DFT results

Si4CGe3 (Amm2); GGA-PBEsol (remark: without LO-TO splitting); maximum zone-center phonon frequency (no LO-TO splitting): 641 cm^-1